Simulation summary

Within r²SCAN+rVV10, CuCdSCl (P2/m) is found to have a net spin moment of 0.00 μ_B/atom.